{"formula": "TlBiO3", "sg": "R-3", "xc": "HSE", "calculated electronic band gap [eV]": 2.0}